{"compound": "P21/c ZrO2", "system": "epitaxially strained to the (011) plane of the polar phase at -1% biaxial strain, in its own lowest-energy orientation", "method": "r²SCAN", "remark": "not checked against measurements", "energy relative to the polar o-phase (Pca2_1) film [meV per formula unit]": 1.5}
{"compound": "tetragonal (P42/nmc) ZrO2 with Nd on 6.25% of the cation sites and compensating vacancies on 1.56% of the O sites", "system": "clamped to the polar phase's (001) plane at +2% biaxial strain, in its own lowest orientation, one quasi-random Zr30Nd2O63 cell", "method": "r²SCAN+rVV10", "remark": "this method missed its lab check; the tetragonal cell is distorted, and is tetragonal only on average", "energy relative to the polar o-phase (Pca2_1) film [meV per formula unit]": 4.5}
{"compound": "P42/nmc tetragonal Hf0.5Zr0.5O2, Sr on 3.12% of cation sites, compensating O vacancies on 1.56% of O sites", "system": "epitaxially strained to the (111) plane of the polar phase at -3% biaxial strain, in its own lowest-energy orientation, single Zr16Hf15SrO63 SQS", "method": "HSE06 on r²SCAN+rVV10 geometries", "remark": "the same calculation in r2SCAN+rVV10 missed its lab check; the tetragonal cell is distorted, and is tetragonal only on average", "energy relative to the polar o-phase (Pca2_1) film [meV per formula unit]": -26.8}
{"compound": "Sc-doped polar orthorhombic HfO2 (Pca2₁) with Sc on 6.25% of cation sites and charge-compensating vacancies on 1.56% of O sites", "system": "epitaxially strained to the (111) plane of the polar phase at -1% biaxial strain, in its own lowest-energy orientation, single Hf30Sc2O63 SQS", "method": "HSE06 on r²SCAN+rVV10 geometries", "remark": "not checked against measurements", "energy relative to the polar o-phase (Pca2_1) film [meV per formula unit]": -0.9}
{"compound": "P21/c monoclinic phase of HfO2 with La dopants at 6.25% of cation sites and charge-neutralizing O vacancies at 1.56% of sites", "system": "epitaxially strained to the (001) plane of the polar phase at -3% biaxial strain, in its own lowest-energy orientation, single Hf30La2O63 SQS", "method": "HSE06 on r²SCAN+rVV10 geometries", "remark": "not checked against measurements", "energy relative to the polar o-phase (Pca2_1) film [meV per formula unit]": -25.9}